{"compound": "HfZrO₄", "space_group": "Pc", "system": "La-H pair (La_Hf–Hᵢ), polar orthorhombic phase, alternating Hf/Zr (001) layers, charge state 0", "method": "DFT-r2SCAN", "remark": "such values missed their lab check, which had only other elements", "initial-state Zr 3d core-level shift ΔEB with respect to the perfect crystal for the atom at 2.7 Å from the defect centre [eV]": -0.02, "initial-state Hf 4f core-level shift ΔEB with respect to the perfect crystal for the atom at 3.0 Å from the defect centre [eV]": 0.09, "initial-state Zr 3d core-level shift ΔEB with respect to the perfect crystal for the atom at 3.8 Å from the defect centre [eV]": -0.18, "initial-state Hf 4f core-level shift ΔEB with respect to the perfect crystal for the atom at 4.1 Å from the defect centre [eV]": -0.04}